Simulation summary

Y₄C₂F (#74), temperature: 300
functional: Boltzmann equation in PET-MAD, on a structure that the potential relaxed and DFT didn't
phonon ⟨Γ/ω⟩ at 300 K (MLIP, BTE): 9.93 %

Mg₂CdS₃ (#43), (1 3 2) slab
functional: r2SCAN+rVV10
γ_surf: 0.71 J/m²

zircon-type thorium silicate
functional: r2SCAN
phononic thermal conductivity κ_ph parallel to the crystallographic a axis at 300 K from the BTE at the r2SCAN level: 14.17 W/m·K
b-axis κ_l at T = 300 K obtained by solving the BTE with the r²SCAN functional: 14.17 W/m·K
lattice thermal conductivity κ_L in the c direction at 300 K from the phonon BTE with the r2SCAN functional: 17.77 W/m·K
Λ at κ_cum/κ_L = 0.5 (r2SCAN phonon BTE, 300 K): 92.7 nm
direction-averaged phonon thermal conductivity of the isotopically pure crystal at 300 K from the Boltzmann transport equation with r2SCAN: 15.41 W/m·K
four-phonon contribution to the total scattering rate of heat-carrying phonons at 300 K (BTE, r2SCAN): 4.0 %

SrSn₂O₅ (#55)
functional: a fit to the RPA's screening (on r2SCAN's bands)
range-separation parameter μ: 1.39 Å⁻¹